Calculated properties

DFT-PBEsol run on silicon, Cl_i, charge state +1 (remark: from a small supercell, whose images affect the defect strongly; rough, as an atom is too loosely held to be harmonic) finished: on-site force constant of Cl along the softest direction = 1.0 eV/Å², intermediate principal on-site spring constant k_mid of chlorine = 6.4 eV/Å², on-site IFC of Cl (stiffest axis) = 18.7 eV/Å²